Calculated properties

Task: estimate the DFT-r2SCAN result for orthorhombic YMg4Ga2 (Cmmm).
Answer: L* (CIELAB colour) 84, CIELAB a* (+ red, − green) 2, CIELAB b* (+ yellow, − blue) -3 and CIELAB chroma C* 3

Task: estimate the DFT-r2SCAN result for orthorhombic ordered Mg0.25Zn0.75Ag (Pmm2).
Answer: V/N 16.2 A^3/atom